DFT results

| crystal | space group | case | method | result |
|---|---|---|---|---|
| Ca2TeO5 | C2/c | at 300 K | r2SCAN | phonon frequency below which 50% of the heat is carried 77 cm-1; phonon frequency below which 90% of the heat is carried 245 cm-1 |
| Sc₂GeO₅ | C2/c | - | r2SCAN | Froehlich coupling parameter of the electron polaron 2.89; electron-polaron binding energy Eb 185 meV; electron-polaron mass m_pol 1.4 m₀; ⟨ħω_LO⟩ 62 meV |
| Sr5Mn3O12F | P63/m | - | r2SCAN+U | Sr RMS displacement per axis at 0 K 0.042 Å; Mn RMS displacement per axis at 0 K 0.040 Å; O RMS displacement per axis at 0 K 0.065 Å; F RMS displacement per axis at 0 K 0.074 Å |
| Zr₃Cu₄Ge₂ | P6̄2m | - | r2SCAN | ρ(300 K) 77 μΩ cm |